Computed values

Task: estimate the rev-vdW-DF2 result for the transition state for diffusion of O into the Al-terminated θ-CuAl2(001) surface (the most weakly bound atom of an adsorbed layer of 5.5 O atoms/nm² (4 per cell), with the others left on the surface, between its most stable site up to 2.15 Å deep and that 2.15 to 5 Å deep).
Answer: height of O relative to the top atomic plane of the clean surface -2.52 Å, O–Al NN distance 1.84 Å, minimum separation between this O and the remaining O adatoms 5.55 Å and O Bader charge -1.79 e